Computed values

TiNiGe (space group Pnma)
functional: r2SCAN
E_f: -0.70 eV per atom

stannite Cu2ZnSiTe4 (space group I-42m), Cu vacancy, in the growth that favours it most
functional: r²SCAN+rVV10 with HSE06 band edges
formation energy ΔE_f with the Fermi level at the center of the bandgap: -0.07 eV

UPd2Ge2 (space group I4/mmm), (001) surface, ending in U over Ge and, on the other side, ending in Ge over 2 Pd
functional: r2SCAN
mean surface energy γ: 1.38 J m⁻²
isotropic part of the mean tensile surface stress: 0.0 N/m

Co21Ge2B6 (space group Fm-3m), (111) surface, ending in 3 Co over 3 Co and 3 B
functional: r2SCAN
Co magnetic moment (topmost sites, within atomic spheres): 1.41 Bohr magnetons

ZrIn (space group P4/mmm), (100) slab, half a plane of In termination above Zr
functional: r2SCAN
WF: 4.20 eV

NaCa2Si3O8(OH) (space group P-1), Li on Ca's site, site 2i at 0.36 0.42 0.15
functional: r²SCAN with HSE06 band edges
remark: further charges may be stable
trap level E_t − E_v (0/1-): 2.14 eV
trap depth E_c − E_t (0/1-): 4.62 eV

NiSO₄ (space group Cmcm), (112) slab, O termination above O and O
functional: r²SCAN+U
surface formation energy: 0.65 J m⁻²

FeSbS (space group P21/c), As on S's site
functional: r²SCAN with HSE06 band edges
zero-phonon line (ZPL) for electron capture at q = 0: 0.71 eV
Franck–Condon shift for electron capture at charge 0: 0.19 eV
⟨ħω⟩ (e⁻ capture, initial q = 0): 36 meV
lower-bound estimate of the Huang–Rhys parameter S for electron trapping in charge state 0: 5.3
classical nonradiative multiphonon (NMP) barrier for electron capture in charge state 0: 0.36 eV
PL band maximum ħω_max for radiative capture of a CBM electron in charge state 0: 0.52 eV

Mg₃SeS₂ (space group Immm), (010) slab, Mg₃SeS₂ termination above Mg₃SeS₂
functional: r2SCAN
Δz of surface Mg (positive away from the slab center): -0.13 Å
Δz of surface S (positive away from the slab center): 0.03 Å
Δz of surface Se (positive away from the slab center): 0.16 Å

Sc₆WO₁₂ (space group R3̄), oxygen-site nitrogen (N_O), frac. coords [0.02, 0.18, 0.88], Wyckoff symbol 18f
functional: r²SCAN with HSE06 band edges
remark: further charges may be stable
trap level E_t − E_v (3+/1-): 1.67 eV
trap depth E_c − E_t (3+/1-): 2.99 eV

Sr3Al2As4 (space group C2/c), C on As's site, site 8f at 0.16 0.08 0.57, in the growth that favours it most
functional: r²SCAN+rVV10 with HSE06 band edges
remark: further charges may be stable
formation energy ΔE_f with the Fermi level at the center of the bandgap: 1.84 eV

Rb2C6O4Br2·2H2O (space group P21/c), (11-1) surface, ending in Br (out of BrH) over half a plane of Rb2O2, H (out of BrH) and OH
functional: r²SCAN+rVV10
surface formation energy: 0.31 J m⁻²

ZnAlON (space group Pmc2₁), (010) slab, Zn termination above N
functional: r2SCAN
Δz of surface Zn (positive away from the slab center): -0.31 Å

La2MgNiO6 (space group R-3), Zr on La's site, in the growth that favours it most
functional: r²SCAN with HSE06 band edges
remark: further charges may be stable
formation energy at the VBM for charge state +1: 0.45 eV
formation energy at the VBM for charge state 0: 2.48 eV

wurtzite GaN (space group P63mc), C on N's site
functional: r²SCAN with HSE06 band edges
number of unpaired electrons per defect of charge 0: 1
number of unpaired electrons per defect of charge -1: 0.00

CsCl-type LaAg (space group Pm-3m), (100) surface, ending in half a plane of Ag over La
functional: r2SCAN
Δz of surface Ag (positive away from the slab center): -0.13 Å